compound & case & functional & remark & carbon-13 contact hyperfine coupling [MHz] & dipolar part of the ¹³C hyperfine interaction, (A∥ − A$_{iso}$)/2 [MHz] \\
\hline
4H-silicon carbide & point defect O$_{i}$, 4H polytype, charge -1, spin 1/2, about Cs symmetry, nucleus: C with 4 Si at 1.82 to 1.88 Å, 1.88 Å from the atom with the most spin & r²SCAN on HSE06 geometries & this charge is never the stable one; probably depends on the cell's size; rough, as it's sensitive to the k-mesh; in a test radical the isotropic part was over 25% off the all-electron value & 30.7 & 1.98 \\